At the r²SCAN level, magnesium hafnium carbide (MgHf$_2$C) in P6$_3$/mmc shows a colour parameter L* of 74, an a* coordinate in CIELAB color space of -1, a yellowness (b*) of 12 and a CIELAB chroma C* of 12.
At the r²SCAN level, ZrPtAl$_5$ intermetallic in P4/mmm shows a colour parameter L* of 76, an a* coordinate in CIELAB color space of 2, a yellowness (b*) of 3 and a CIELAB chroma C* of 4.
According to r²SCAN, CaPdCuAs2 in I-4m2 has a colour parameter L* of 73, an a* coordinate in CIELAB color space of 2, a yellowness (b*) of 3 and a CIELAB chroma C* of 3.
At the r²SCAN level, Ca$_2$Rh$_2$Al intermetallic in Immm shows a colour parameter L* of 75, an a* coordinate in CIELAB color space of -1, a yellowness (b*) of 4 and a CIELAB chroma C* of 4.
At the r²SCAN level, CaLa$_2$Rh$_4$Ga$_3$ intermetallic in P$\bar{4}$m2 shows a colour parameter L* of 78, an a* coordinate in CIELAB color space of -2, a yellowness (b*) of 0.00 and a CIELAB chroma C* of 2.
According to r²SCAN, barium silver germanide (Ba$_6$Ag$_5$Ge) in Immm has a colour parameter L* of 67, an a* coordinate in CIELAB color space of 1, a yellowness (b*) of -12 and a CIELAB chroma C* of 12.
At the r²SCAN level, La$_4$PdAu$_3$ intermetallic in Pmm2 shows a colour parameter L* of 78, an a* coordinate in CIELAB color space of 1, a yellowness (b*) of 14 and a CIELAB chroma C* of 14.
According to r²SCAN, Ca$_4$Pt$_2$Au intermetallic in R$\bar{3}$m has a colour parameter L* of 72, an a* coordinate in CIELAB color space of -3, a yellowness (b*) of -1 and a CIELAB chroma C* of 3.
According to r²SCAN, TaNi$_2$Ru intermetallic in I4/mmm has a colour parameter L* of 80, an a* coordinate in CIELAB color space of 0.00, a yellowness (b*) of -3 and a CIELAB chroma C* of 3.
At the r²SCAN level, Fe$_2$Ir$_3$Zn intermetallic in P4/mmm shows a colour parameter L* of 81, an a* coordinate in CIELAB color space of -3, a yellowness (b*) of 2 and a CIELAB chroma C* of 3.
At the r²SCAN level, Nb3CTe3 in P21/m shows a colour parameter L* of 73, an a* coordinate in CIELAB color space of 0.00, a yellowness (b*) of 4 and a CIELAB chroma C* of 4.
According to r²SCAN, molybdenum iridium boride (Mo$_3$IrB$_3$) in Cmcm has a colour parameter L* of 82, an a* coordinate in CIELAB color space of 1, a yellowness (b*) of 5 and a CIELAB chroma C* of 6.
According to r²SCAN, ScRuGa$_2$ intermetallic in P2$_1$/m has a colour parameter L* of 77, an a* coordinate in CIELAB color space of 1, a yellowness (b*) of 3 and a CIELAB chroma C* of 3.
At the r²SCAN level, palladium gold germanide (Pd$_6$Au$_5$Ge) in Immm shows a colour parameter L* of 81, an a* coordinate in CIELAB color space of 1, a yellowness (b*) of 6 and a CIELAB chroma C* of 6.
According to r²SCAN, Pd8Al2Sn in C2/m has a colour parameter L* of 81, an a* coordinate in CIELAB color space of 0.00, a yellowness (b*) of 6 and a CIELAB chroma C* of 6.
At the r²SCAN level, TaZn$_2$Ga$_4$ intermetallic in I4/mmm shows a colour parameter L* of 73, an a* coordinate in CIELAB color space of -5, a yellowness (b*) of -5 and a CIELAB chroma C* of 7.
According to r²SCAN, titanium nickel silicide (Ti$_4$NiSi) in P4/mcc has a colour parameter L* of 77, an a* coordinate in CIELAB color space of 4, a yellowness (b*) of 0.00 and a CIELAB chroma C* of 4.
According to r²SCAN, La$_4$NiCu$_3$ intermetallic in Pm has a colour parameter L* of 81, an a* coordinate in CIELAB color space of 0.00, a yellowness (b*) of 5 and a CIELAB chroma C* of 5.
At the r²SCAN level, La2Pd3AlSi4 in P-4m2 shows a colour parameter L* of 74, an a* coordinate in CIELAB color space of -1, a yellowness (b*) of 2 and a CIELAB chroma C* of 2.
At the r²SCAN level, MgPt2P in Pnma shows a colour parameter L* of 70, an a* coordinate in CIELAB color space of 2, a yellowness (b*) of -2 and a CIELAB chroma C* of 3.
At the r²SCAN level, Mg2Pt3Cu2 in Cmmm shows a colour parameter L* of 81, an a* coordinate in CIELAB color space of -1, a yellowness (b*) of 1 and a CIELAB chroma C* of 2.
At the r2SCAN+rVV10 level, NbBS in R-3m shows a colour parameter L* of 71, an a* coordinate in CIELAB color space of -1, a yellowness (b*) of 1 and a CIELAB chroma C* of 2.
According to r²SCAN, Sc$_8$P$_3$Te$_4$S in R$\bar{3}$m has a colour parameter L* of 63, an a* coordinate in CIELAB color space of 4, a yellowness (b*) of 4 and a CIELAB chroma C* of 6.
At the r²SCAN level, Ni$_5$Ir$_3$ intermetallic in P4/mmm shows a colour parameter L* of 88, an a* coordinate in CIELAB color space of 1, a yellowness (b*) of 1 and a CIELAB chroma C* of 1.